Task: estimate the ωB97M-V/SMD//B3LYP-D4 with 12 explicit outer waters result for [CeF₆]²⁻(aq) (octahedral, S = 0).
Answer: total IAO charge on the outer water molecules -0.35 e

Task: estimate the r²SCAN result for the 96 O atoms in amorphous InZnO_x (In/Zn = 2/1) (no defects, quench #1) (remark: not checked against measurements; a learned potential made the glass).
Answer: std dev of initial-state ΔBE(O 1s) over atomic sites 0.29 eV, lowest initial-state O 1s BE shift relative to the site average -0.59 eV and max. initial-state O 1s BE shift (vs. the mean of these O atoms) 0.78 eV

Task: estimate the PBEsol ΔSCF on r2SCAN+rVV10 geometries result for a surface Mo atom (bonded to 2 O and 10 Mo, and to Ru of the adsorbate; 1.2 Å below the adsorbate-free surface's top heavy atom) beside reacted (benzene)(1,3-cyclohexadiene)ruthenium (split into C6H8Ru (on Mo and O) and C6H6 (with no bond to the surface)) on Mo(110), with half a layer of O in threefold hollows (2×1) (coverage 0.89 per nm²) (remark: its lab check passed, but had no case like this; other products may be lower).
Answer: Mo 3d5/2 core-level binding energy (CLBE, Fermi-level reference, aligned to one measured peak) 228.18 eV and XPS chemical shift of Mo 3d5/2 from the substrate component 0.29 eV

Q: What does RPBE//r2SCAN+rVV10 give for the reaction O-H* + (O)2Si(OEt)2* → (O)3Si(OEt)* + EtOH (later ligand exchange; following O-H* + Si(OEt)4 → O-Si(OEt)3* + EtOH and then O-H* + O-Si(OEt)3* → (O)2Si(OEt)2* + EtOH; the grafted Si is bonded to two O of the surface) on non-crystalline SiO₂ with 4.1 surface OH per nm² (1.45 nm² simulation cell) (remark: not checked against measurements; may be largely strain; one patch of a glass that a learned potential made)?
A: The reaction energy including product desorption is 1.03 eV, the energy of reaction to the adsorbed products (desorption not included) is 0.92 eV and the energy needed to release the adsorbed product into the gas phase is 0.11 eV.

Q: What does B3LYP-D4/C-PCM give for the aqueous cleavage of the Si-N bond of Si(CH3)(NH2)2-NHSiH3 (a cluster model of SiCN) by OH⁻ (3 further explicit waters, etchant at 1 mol/L, associative path) (remark: this method missed its lab check; ωB97M-V's Si-N barriers are far below those from measured etch rates)?
A: The free energy rise between the two structures that determine the ωB97M-V barrier (25 °C) is 88.0 kJ/mol.

Q: What does PBE0-D3(BJ)//ωB97X-D3(BJ) give for the gas-phase dissociative ionization e⁻ + GaMe(NHMe) → Ga(NHMe)⁺ + CH3 + 2 e⁻ (remark: not checked against measurements)?
A: The minimum energy thermochemically required for the reaction at 0 K is 8.91 eV.

Task: estimate the r2SCAN with spin–orbit coupling result for orthorhombic Cu₅K₂Te₅ [Cmcm, No. 63] (relaxed using the r2SCAN functional, a the shortest axis and c the longest) (remark: without dispersion, so weakly bound layers or chains may lie too far apart).
Answer: Sharvin conductance per unit area through the (001) plane 0.0485 ×10¹⁵ S/m², Sharvin conductance per unit area through the (100) plane 0.275 ×10¹⁵ S/m², Sharvin conductance per unit area through the (010) plane 0.0150 ×10¹⁵ S/m², Sharvin conductance per unit area through the (110) plane 0.267 ×10¹⁵ S/m², Sharvin conductance per unit area through the (101) plane 0.270 ×10¹⁵ S/m² and Sharvin conductance per unit area through the (011) plane 0.0345 ×10¹⁵ S/m²

Q: What does ωB97M-V//ωB97X-D3(BJ) give for gaseous Rh(CH3O)Cl2?
A: The singlet–triplet gap (E_T − E_S) is 11.8 kJ/mol.

Q: What does r2SCAN+rVV10 give for a C atom (in C5H5; bonded to H and 2 C, and to 2 Ru of the surface) of the adsorbed product of the step RuCp2 → Ru(C5H5)* + C5H5* on uncovered (0001) face of ruthenium (coverage = 0.99/nm2) (remark: the product may have lower forms)?
A: The bond length d(C-H) is 1.09 Å, the bond length d(C-C) is 1.45 Å, the min. C-Ru bond length (to surface) is 2.50 Å, the max. C-Ru bond length (adsorbate-substrate) is 2.53 Å and the height above the topmost non-hydrogen atom of the adsorbate-free surface is 2.1 Å.

Q: What does HSE06 on r2SCAN geometries give for a Ga atom (neighbours O at 1.85, 1.87 and 1.89 Å; nearest metal Zn at 2.84 Å; 1.78 Å from the defect) with the most spin in its sphere at an O vacancy (charge +1; the missing O was bonded to 2 Ga and 1 Zn; nearest metals Zn at 1.8 Å, Ga at 1.8 Å, Ga at 2.8 Å, Ga at 3.7 Å and In at 3.9 Å) in amorphous InGaZnO₄ with a low mass density of 5.24 g cm⁻³ (remark: not checked against measurements; a learned potential made the glass; this method's Ga and In couplings were 30 to 70% too small in two measured radicals; the isotropic part lacks core polarization; this form is never the stable one in HSE06)?
A: The isotropic average Tr(A)/3 of the ⁶⁹Ga hyperfine tensor is 2164 MHz, the principal hyperfine parameter A_ii(⁶⁹Ga), smallest by absolute value is 2089 MHz, the principal ⁶⁹Ga hyperfine coupling constant of intermediate magnitude is 2089 MHz and the principal ⁶⁹Ga hyperfine coupling constant of largest magnitude is 2314 MHz.

Q: What does RPBE ΔSCF on r2SCAN+rVV10 geometries give for an Al atom (in CH3Al; bonded to C, and to Ni and 2 Si of the surface) of reacted AlHMe2 (split into CH4Al (on Ni and Si) and CH3 (on Si)) on bare NiSi (010) substrate (Pnma axes, b < a, c) (coverage = 0.89/nm2) (remark: not checked against measurements; the thin slab distorts; the surface is metastable, as it has a lower form; other products may be lower)?
A: The core-level Al 2p3/2 binding-energy shift (relative to Al bonded to H and 2 C in gaseous AlHMe2, after adding the adsorbate-free surface's work function) is -2.69 eV.

Q: What does scalar-relativistic r2SCAN give for the Ge–Ta pair (neutral atoms, isolated) (pair energy minus the sum of the isolated-atom energies, lowest state found) (remark: not checked against measurements; lacks spin-orbit coupling, which matters here)?
A: The V(r = 1.6 Å) is 9.881 eV, the V(r = 1.8 Å) is 1.806 eV, the V(r = 2 Å) is -1.469 eV and the V(r = 2.2 Å) is -2.726 eV.

Task: estimate the transition-state theory on rev-vdW-DF2//r2SCAN+rVV10 (no better than guessing on published processes) result for the initial uptake of tricarbonyl(trimethylenemethane)ruthenium after the inhibitor bis(dimethylamino)dimethylsilane (100 Pa; a layer with a one-molecule gap in each cell wherever it stays) on clean (0001) face of ruthenium versus the (0001) face of β-Si₃N₄ carrying 6.0 OH and 6.0 NH groups per square nanometer (p_precursor = 10 Pa) (remark: this method missed its lab check on sticking probabilities; first steps on ideal surfaces, not a film's selectivity; the limits are for a further step that takes 1 s or no time; the slab has a lower form; this approach missed its lab check on selectivity; uptake on Ru(0001) may be too high).
Answer: lower-bound log₁₀ uptake-rate ratio, Ru(0001)/hydroxylated Si₃N₄, at 250 °C 13.0, lower-bound log₁₀ uptake-rate ratio, Ru(0001)/hydroxylated Si₃N₄, at 350 °C 11.6, upper limit of log10 of the uptake rate on Ru(0001) over that on hydroxylated Si₃N₄ at 250 °C 15.4 and upper limit of log10 of the uptake rate on Ru(0001) over that on hydroxylated Si₃N₄ at 350 °C 14.6

Q: What does r2SCAN+rVV10//rev-vdW-DF2 give for Ta(NH)F* dissociation to TaNF* + H* over ε-TaN(101̄1) with N termination (remark: this method puts whole depositions too far uphill)?
A: The reaction energy for separately adsorbed reactants and products is -0.78 eV.

Task: estimate the RPBE on r2SCAN+rVV10 geometries result for a wurtzite-structured Al₀.₇₅Sc₀.₂₅N(0001) thin film with zirconium-terminated ZrB₂(0001) top and bottom electrodes shorted together (8-cation-layer monodomain film, minority cations ordered in zigzag chains, sharp interfaces, AlB₂-structure ZrB₂ electrodes strained to the film lattice) (remark: the same calculation in r2SCAN+rVV10 missed its lab check; carriers spilled into the film in r2SCAN+rVV10, so barriers and fields reflect a pinned band edge, not the interface; includes any change in the interface's bonding).
Answer: n-type SBH difference between polarization states (away from minus toward the electrode) -1.81 eV

Task: estimate the r²SCAN result for hydrogen interstitial (H_i) in amorphous In-Ga oxide with In:Ga = 1:1 (charge -1, hydroxyl O bonded to In at 2.24, 2.28 and 2.29 Å, next O at 2.07 Å from H) (remark: a learned potential made the glass; this method's wavenumbers just missed their lab check).
Answer: harmonic ν(O-H) 3548 cm^-1, r(O–H) 0.976 Å and net charge on H by Bader partitioning 0.59 e

Task: estimate the r²SCAN result for an In atom (bonded to 5 O; 3.88 Å from the defect) at interstitial H (charge -1; as H on metal; nearest metals In at 1.9 Å, In at 2.3 Å, In at 2.9 Å, Ga at 3.1 Å and Ga at 3.4 Å) in amorphous 10:1:1 indium-gallium-zinc oxide (remark: not checked against measurements; a learned potential made the glass; usually not the lowest form at this charge; without the cell's charged background, about 0.2 eV higher per unit of positive charge; with the core hole its sign may differ).
Answer: initial-state In 1s binding energy relative to the average for indium in the defect-free film 0.47 eV and In 1s BE shift (initial state only, same atom, defective minus pristine) 0.03 eV

Task: estimate the r²SCAN result for Sb on Ir's site at the intrinsic stacking fault on (111) in Ir [Fm-3m].
Answer: Bader charge of Sb at the site nearest the fault plane 1.03 e, d_NN(Sb), site closest to fault plane 2.754 Å, QTAIM charge of Sb at a site remote from the fault 1.03 e, shortest bond length of Sb in the bulk-like region away from the fault 2.751 Å and relaxation volume Ω_rel in the bulk-like region distant from the fault 5.0 Å³

Task: estimate the r2SCAN ΔSCF result for B on Ge's site next to P on Ge's site in diamond-cubic Ge [Fd-3m] (at the measured lattice, charge 0, atom: B with 1 P at 2.06 Å and 3 Ge at 2.17 Å, part of the defect) (remark: such values missed their lab check, which had only other elements; one k-point can split like atoms by about 0.3 eV).
Answer: B 1s XPS chemical shift vs. B on the Ge site (q = -1) 0.68 eV, initial-state term of ΔE_B(B 1s) (reference: B on the Ge site, defect charge -1) 0.64 eV and B 1s XPS shift due to final-state effects (referenced to boron substituting for germanium in the -1 charge state) 0.04 eV

Q: What does r²SCAN give for S at the coincidence interface of Rh(111) with Al-terminated α-Al2O3(0001) (most stable interstitial site, one solute atom per 0.75 nm², matched at 3:1 surface cells, rotated by 30°, Al2O3 strained by -2.2% and -2.2%) (remark: not checked against measurements; an idealized interface, with no sites tried inside the Al2O3; the cell's two interfaces act on each other across the thin layer; the host has moments that may be an artifact)?
A: The E_seg relative to a substitutional site in bulk Rh (negative if bound) is 0.85 eV.

Task: estimate the RPBE//PBE0-D3(BJ) result for the gas-phase reaction CH3CH(OH)CH2NCH2 → CH3CH(CH2)OH + CH2N (remark: not checked against measurements).
Answer: reaction enthalpy at 298 K 271.4 kJ/mol

Q: What does GGA-PBEsol give for a cluster of 3 Rh atoms on Si(111) with each top Si atom bonded to one CH₃ (minimum-energy configuration found, non-reacted with the surface) (remark: the same calculation in r2SCAN+rVV10 missed its lab check; may include a change of the surface itself; an atom lies within the surface; includes the cost of raising sunken adatoms to the surface)?
A: The cluster binding energy per atom vs. separated adatoms on the surface (positive = bound) is -2.53 eV.

Task: estimate the r2SCAN+rVV10 result for a (101̄0) 180° domain wall decorated with a nitrogen vacancy in wurtzite GaN (zigzag inversion domain wall IDB*, defect charge +1, one defect in every 99 Å² of wall plane, wall held planar throughout its motion) (remark: not checked against measurements).
Answer: barrier to domain-wall motion in the defect-free reference, same wall area 3.439 eV

Task: estimate the PBEsol + Kubo-Greenwood result for ZrSi (amorphous) (generated by the melt-quench method, ionic motion neglected) (remark: the same calculation in r2SCAN missed its lab check on glasses; a learned potential made the glass).
Answer: residual electrical resistivity 199 μΩ·cm